Task: estimate the r²SCAN result for a Na interstitial defect (Na(i)) in 4H-SiC.
Answer: nearest-neighbour distance d_NN of Na (neighbour: C), charge +1 2.09 Å